DFT results

- MoTi3Si2 (Fmm2): DFT-HSE06 volume 14.9 Å^3/atom
- NbPbNO2 (I4cm): vdW-DF3-opt1 hole eff. mass (directional harmonic avg.) 0.354 m₀
- Ga2InN2As (Imm2), -0.75% biaxial strain in the (001) plane: MACE-MPA-0 (machine-learned potential) (remark: doubtful: it relaxed to a cell whose proportions differ from the given one's by over 8%; without LO-TO splitting) highest Γ-point phonon frequency 453 cm^-1
- La3Al2 (Immm): DFT-r2SCAN heat of formation -0.38 eV per atom
- Cd2YSbO6 (R3), +2.25% shear strain between [0001] and [11-20]: DFT-HSE06 mean distance to the closest neighbouring atom 2.053 Å, min. Y–1NN distance 2.194 Å, longest Y–X distance (X = first-shell neighbor) 2.332 Å
- GeSi5 (P3m1): DFT-PBEsol electron effective mass 0.26 m₀
- CdAgLaSb2 (P3m1), at 4 GPa: DFT-r2SCAN volume 27.0 Å^3/atom
- ZnAuHf4N2 (P-6m2): DFT-r2SCAN cell parameter a 3.233 Å, length of lattice vector c 13.87 Å, mass per unit volume 13.29 g/cm3, mean distance to the closest neighbouring atom 2.407 Å
- PbNa2GeTe4 (I-42m): r2SCAN+rVV10 volume 30.5 Å^3/atom
- 8H-ZnS (P63mc), at 6 GPa: DD-RSH-CAM calculated minimum direct energy gap 4.428 eV; vs measured: ZnS (8H, P63mc) at ambient pressure: band gap = 3.83 eV
- In2Ag2GeO6 (C2/m): DFT-HSE06 volume 14.7 Å^3/atom
- RhB2 (Pmmn): DFT-HSE06 calculated bandgap 0.00 eV
- Ni2W (Immm), +2% biaxial strain in the (001) plane: DFT-HSE06 volume 12.3 Å^3/atom
- Ta3In (P4/mmm), +2.4% biaxial strain in the (100) plane: DFT-HSE06 min. optical phonon freq. at Γ (imag. as negative) 101.5 cm^-1
- AlCo3W2 (Cmmm): PET-OMat-S (machine-learned potential) volume 12.7 Å^3/atom
- SiPdGe (P-62m): HISS electronic density of states near the Fermi level (within about 0.2 eV) 0.393 states/eV per atom
- SbSeCl (C2/m): HSE06+D3(BJ) volume 26.8 Å^3/atom
- Zn2BeSTe2 (P6_3mc): r2SCAN+D3(BJ)-ATM heat of formation -0.64 eV per atom
- Ag4Br3I (Pm-3m): PBE0 maximum phonon frequency at Γ (simulation cell) 115.1 cm^-1
- CaBa (R-3m): DFT-r2SCAN resistivity–mean free path product in the basal plane 27.17 10⁻¹⁶ Ω m², c-axis resistivity–mean free path product 41.95 10⁻¹⁶ Ω m²
- TlCsSiCl5Br (Imm2): DFT-PBEsol heat of formation -1.35 eV per atom
- CuAgGa4As2S4 (C222): HISS hole eff. mass (directional harmonic avg.) 0.331 m₀, formation energy referenced to the I-4m2 phases of CuGa2AsS2 and AgGa2AsS2 8.267 meV atom⁻¹
- Mo2V3TiC3 (P3m1): revTPSS (remark: doubtful: it includes the strain energy of another functional's geometry) heat of formation -0.47 eV per atom
- TiSiC2 (R3m), +2% biaxial strain in the (0001) plane: r2SCAN+D3(BJ) min. optical phonon freq. at Γ (imag. as negative) 95.76 cm^-1, direction-averaged optical dielectric constant 11.91, direction-averaged n(0) 3.452